{"compound": "Y4In2O", "space_group": "I4/mmm, No. 139", "system": "partner: Al(001), face: (0 0 1)", "method": "r2SCAN+rVV10", "Wad on Al(001) (r²SCAN+rVV10) [J m⁻²]": 1.87}